Simulation summary

* wurtz-kesterite Cu₂ZnSiS₄, -4.5% biaxial strain in the (001) plane: evGW0@PBEsol calculated band gap 2.63 eV; vs measured: unstrained Cu2ZnSiS4 (phase not stated): optical gap 3.25 eV (300 K, unpolarized light, optical absorption)
* Nb2CSe2 (space group P-3m1): r2SCAN+D3(BJ) formation energy from the elements -0.93 eV per atom